KGeTe3(001) slab (P-1, No. 2), film thickness 19.6 Å by HSE -> average distance from each atom to its closest neighbor 2.802 Å, extent of the slab's atomic coordinates along the surface normal 17.68 Å, min. internuclear distance 2.533 Å
alpha-NaHg(001) slab, film thickness 7.7 Å by GGA-PBEsol -> average distance from each atom to its closest neighbor 3.042 Å, extent of the slab's atomic coordinates along the surface normal 5.500 Å, min. internuclear distance 2.929 Å
GaAlB2P4(010) slab (Cm, No. 8), film thickness 8.7 Å by r²SCAN -> average distance from each atom to its closest neighbor 2.055 Å, extent of the slab's atomic coordinates along the surface normal 7.631 Å, min. internuclear distance 1.918 Å
Au4Zn (R-3m), (10-11) surface, 10.0 Å film by r²SCAN -> average distance from each atom to its closest neighbor 2.683 Å, extent of the slab's atomic coordinates along the surface normal 8.998 Å, min. internuclear distance 2.561 Å
Ru3Co2Ni2 (Cm), (010) surface, 5.1 Å film by GGA-PBEsol -> average distance from each atom to its closest neighbor 2.404 Å, extent of the slab's atomic coordinates along the surface normal 3.623 Å, min. internuclear distance 2.365 Å
Sn2HgBi2(001) slab (P-1, No. 2), film thickness 5.7 Å by GGA-PBEsol -> average distance from each atom to its closest neighbor 2.912 Å, extent of the slab's atomic coordinates along the surface normal 4.112 Å, min. internuclear distance 2.874 Å
Sc5S2 (C2/c), (110) surface, 11.0 Å film by r²SCAN -> average distance from each atom to its closest neighbor 2.564 Å, extent of the slab's atomic coordinates along the surface normal 10.55 Å, min. internuclear distance 2.510 Å
MoReS4 (Pc, No. 7), 2D slab, 1L by r2SCAN+D3(BJ) -> average distance from each atom to its closest neighbor 2.377 Å, height difference Δz between the highest and lowest atoms 3.235 Å, lattice parameter along the a axis 5.452 Å, b lattice parameter 6.380 Å